At the r2SCAN+rVV10 level, the band of the O-H stretch of weakly hydrogen-bonded OH bonded to B (one mode per cell) at the reacting site before the step B-O-H* + Hf(NMe2)4 → B-O-Hf(NMe2)3* + HNMe2 (earlier: BCl3 binds at O-H and loses Cl as HCl, then H2O replaces the grafted group's Cl with OH, releasing HCl (twice)) on α-cristobalite SiO2(101) with 4.9 single silanols per nm² (1.6 nm² cell) shows a mean length of the stretching bonds of 0.967 Å, a Cartesian force constant between the bond's two atoms (along the bond) of 47.1 eV/Å² and a hydrogen-bond length from H to O of 2.39 Å.